Calculated properties

Crystal  Space group  Theory  Enthalpy of formation [eV per atom]  experiment
Ta₂CCl  R-3m, #166  r²SCAN  -0.89  -
Ge₂TeSe  R3m, #160  r²SCAN+rVV10  -0.14  -
Si₂O(PO₄)₂  P1, #1  r²SCAN+rVV10  -2.67  -
Fe6AlSn  P4/mmm  r²SCAN  -0.02  -
KGe2SiP3  Pmc21  r²SCAN  -0.32  -
Hg₂Zn₂TeSe₃  C2, #5  r²SCAN+rVV10  -0.47  -
titanium disulphide (TiS₂)  P6₃/mmc, #194  optB86b-vdW  -1.25  TiS2 (hexagonal, P-3m1): formation enthalpy -407.1 kJ/mol, or -1.406 eV/atom (298 K)
KPb2BiSe4  R-3m  r²SCAN  -0.79  -
Bi7As9O24  P1  r²SCAN  -1.28  -
CrZr₃₁O₁₅N₃₃  P1, #1  r²SCAN  -2.29  -
Li₄Ti₅O₁₂  Imma, #74  HSE06  -2.95  -
fcc elemental gallium  -  r²SCAN  0.14  -
ZrSn₂O₆  Pbcn, #60  r²SCAN  -2.46  -
Tl₆AgBa₁₄F₄₆  P-3, #147  r²SCAN  -3.36  -
Sc₉Sb₃N₈  P-3m1, #164  r²SCAN  -1.79  -
yttrium dichloride (YCl₂)  P6₃/mmc, #194  r²SCAN+D4  -2.40  -
Bi₄Te₃Se₃  R3m, #160  r²SCAN+rVV10  -0.37  -
LaMoSbO6  P-1  r²SCAN  -2.47  -
CuP3O8  P-1  r²SCAN+rVV10  -1.95  -
Mn2Pt5Cd3  P4/mmm  r²SCAN  -0.55  -
BiCuF₈  P2₁/c, #14  HSE06+D3  -1.63  -
half-Heusler ScPtSb  F-43m  HSEsol  -1.41  -
diyttrium tritelluride (Y₂Te₃)  C2/m, #12  r²SCAN+rVV10  -1.60  -
BiMg₂VO₆  Pnma, #62  r²SCAN  -2.48  -